First-principles data

Sr4In2N [#141], r2SCAN structure; PBEsol + Boltzmann transport with a constant relaxation time (remark: the same calculation in r2SCAN missed its lab check on Hall coefficients for a constant mean free path; so anisotropic that a polycrystal's value can lie far from the mean); ordinary weak-field Hall coefficient at 295 K (negative if electron-like) (field along a) 26.3 ×10⁻¹⁰ m³/C; ordinary weak-field Hall coefficient at 295 K (negative if electron-like) (field along c) 8.11 ×10⁻¹⁰ m³/C; ordinary weak-field Hall coefficient at 295 K (negative if electron-like) (averaged over directions) 20.3 ×10⁻¹⁰ m³/C